First-principles data

Compound  System  Functional  Remark  Mean internuclear distance r of the bonds taking part in the stretch [Å]
amorphous InGaZnO4 with 6.9 OH per nm²  band of the Ga-O stretch of OH bonded to Ga (one mode per cell) at the reacting site after the step O-H* + O-AlCl2* → (O)2AlCl* + HCl (earlier: AlCl3 monomer binds at O-H and loses Cl as HCl), 1.2 nm² cell  DFT-PBEsol  one small patch, and a learned potential made the glass; other bonds also changed, which the equation doesn't show; the product may have lower forms  1.783